First-principles data

compound  system  functional  remark  result
gas-phase reaction Zn(Me-amd)2 → Zn(Me-amd) + Me-amd  Me-amd: N,N'-dimethylacetamidinato  CCSD(T)//PBE0-D3(BJ)  not checked against measurements; the program warned about an electronic state  DH_298 (bond dissociation enthalpy) 396.6 kJ mol⁻¹
CH2NH2* → CH2NH* + H* step on the Si-terminated RhSi(011) slab (MnP prototype, axes b < a < c)  -  harmonic transition-state theory on RPBE//rev-vdW-DF2  -  log10 k_f(200 °C) in s⁻¹ 4.7; log10 k_f(300 °C) in s⁻¹ 6.1; log10 k_f(400 °C) in s⁻¹ 7.1; log10(k_rev/s⁻¹) at 300 °C, per site at unit coverages 7.2